Simulation summary

the Ba₂Ta₂O₇(311) surface (Fd3̄m, cubic) was studied in r²SCAN (remark: perhaps lowered by a distortion), where its E_surf equals 0.67 J m-2.